{"formula": "clean W(110) surface", "case": "one impact of a neutral 25 eV Xe atom, launched straight down at a 0 K slab, toward a spot 0.1 Å from the highest W atom, on a line 0.10 Å from a top W and 1.48 Å from another W 2.1 Å below the top", "xc": "r²SCAN molecular dynamics", "remark": "one trajectory, not a mean", "maximum depth d_max of Xe below the topmost host atom (negative above it) [Å]": -1.62, "r_min(projectile–W) over the trajectory [Å]": 1.82, "maximum recoil energy Er,max of W slab atoms [eV]": 16.95}